Formula & System & Method & Remark & ⁶⁹Ga Fermi-contact hyperfine constant [MHz] & Smallest-magnitude principal value of the ⁶⁹Ga hyperfine tensor [MHz] & ⁶⁹Ga hyperfine coupling A$_{yy}$ (intermediate-magnitude principal value) [MHz] & Gallium-69 principal hyperfine parameter A of largest magnitude [MHz] \\
\hline
amorphous Ga-Zn mixed oxide with a molar Ga-to-Zn ratio of 5:1 & Ga atom (neighbours O at 1.88, 1.91, 1.96 and 2.04 Å; H at 1.71 Å; nearest metal Ga at 2.89 Å; 1.71 Å from the defect) at an O vacancy holding one H (charge 0; as H on metal; the missing O was bonded to 3 Ga; nearest metals Ga at 1.7 Å, Ga at 1.9 Å, Ga at 2.1 Å, Ga at 3.4 Å and Ga at 3.5 Å) & LAK on r2SCAN geometries & not checked against measurements; a learned potential made the glass; it may ionize in a larger cell; the isotropic part lacks core polarization; this form is never the stable one in HSE06 & 711 & 677 & 680 & 777 \\
amorphous Ga$_{2}$O$_{3}$ & Ga atom (neighbours O at 1.84, 1.87, 1.91, 2.05 and 2.08 Å; nearest metal Ga at 2.97 Å; 3.73 Å from the defect) at an O vacancy (charge +1; the missing O was bonded to 3 Ga; nearest metals Ga at 1.7 Å, Ga at 1.7 Å, Ga at 1.8 Å, Ga at 3.7 Å and Ga at 3.7 Å) & LAK on r2SCAN geometries & not checked against measurements; a learned potential made the glass; the isotropic part lacks core polarization; this form is never the stable one in HSE06 & 42.6 & 38.1 & 38.3 & 51.3 \\
amorphous InGaZnO$_{4}$ & Ga atom (neighbours O at 1.86, 1.92, 1.96 and 1.98 Å; nearest metal Zn at 2.71 Å; 1.91 Å from the defect) with the most spin in its sphere at an O vacancy (charge +1; the missing O was bonded to 1 In, 1 Ga and 2 Zn; nearest metals Zn at 1.6 Å, Ga at 1.9 Å, Zn at 2.3 Å, In at 3.0 Å and Ga at 3.2 Å) & LAK on r2SCAN geometries & not checked against measurements; a learned potential made the glass; the structure isn't a minimum in HSE06; the isotropic part lacks core polarization; this form is never the stable one in HSE06 & 1153 & 1093 & 1096 & 1270 \\
amorphous In-Ga mixed oxide with a molar In-to-Ga ratio of 1:5 & Ga atom (neighbours O at 1.85, 1.88, 1.89 and 2.05 Å; nearest metal Ga at 2.71 Å; 1.48 Å from the defect) at an O vacancy (charge +1; the missing O was bonded to 3 Ga; nearest metals Ga at 1.5 Å, Ga at 1.9 Å, Ga at 2.1 Å, Ga at 3.2 Å and Ga at 3.5 Å) & LAK on r2SCAN geometries & not checked against measurements; a learned potential made the glass; the isotropic part lacks core polarization; this form is never the stable one in HSE06 & 321 & 295 & 299 & 368 \\
amorphous 1:3:2 indium-gallium-zinc oxide & Ga atom (neighbours O at 1.83, 1.86, 1.98 and 2.01 Å; nearest metal Ga at 2.77 Å; 1.79 Å from the defect) at an O vacancy (charge +1; the missing O was bonded to 1 In and 2 Ga; nearest metals Ga at 1.8 Å, Ga at 1.8 Å, In at 2.5 Å, Ga at 3.0 Å and Zn at 3.2 Å) & LAK on r2SCAN geometries & not checked against measurements; a learned potential made the glass; the isotropic part lacks core polarization; this form is never the stable one in HSE06 & 627 & 575 & 578 & 728 \\
amorphous Ga-Zn oxide (Ga:Zn = 1:1) & Ga atom (neighbours O at 1.86, 1.86 and 1.94 Å; nearest metal Ga at 3.07 Å; 1.73 Å from the defect) with the most spin in its sphere at an O vacancy (charge +1; the missing O was bonded to 2 Ga and 1 Zn; nearest metals Ga at 1.7 Å, Ga at 2.9 Å, Zn at 3.0 Å, Ga at 3.0 Å and Ga at 3.7 Å) & HSE06 on r2SCAN geometries & not checked against measurements; a learned potential made the glass; this method's Ga and In couplings were 30 to 70% too small in two measured radicals; the isotropic part lacks core polarization; this form is never the stable one in HSE06 & 3600 & 3515 & 3515 & 3770 \\
amorphous 1:3:6 indium-gallium-zinc oxide & Ga atom (neighbours O at 1.82, 1.83, 1.87 and 1.87 Å; nearest metal Ga at 2.95 Å; 2.91 Å from the defect) at interstitial H (charge 0; as H on metal; nearest metals Zn at 1.8 Å, Zn at 1.8 Å, Ga at 2.9 Å, Ga at 2.9 Å and Zn at 3.2 Å) & HSE06 on r2SCAN geometries & a learned potential made the glass; the structure isn't a minimum in HSE06; this method's Ga and In couplings were 30 to 70% too small in two measured radicals; the isotropic part lacks core polarization; this form is never the stable one in HSE06 & -17.2 & -16.9 & -17.1 & -17.6 \\
amorphous 1:2:1 indium-gallium-zinc oxide & Ga atom (neighbours O at 1.94, 1.94, 2.00 and 2.09 Å; nearest metal Zn at 2.90 Å; 1.97 Å from the defect) with the most spin in its sphere at an O vacancy holding two H (charge +1; as H2; the missing O was bonded to 1 In, 1 Ga and 1 Zn; nearest metals Ga at 2.0 Å, Zn at 2.0 Å, In at 2.9 Å, Ga at 3.1 Å and Ga at 3.2 Å) & r2SCAN meta-GGA & not checked against measurements; a learned potential made the glass; this method's Ga and In couplings were 30 to 70% too small in two measured radicals; the isotropic part lacks core polarization; this form is never the stable one in HSE06 & 2036 & 1967 & 1968 & 2175 \\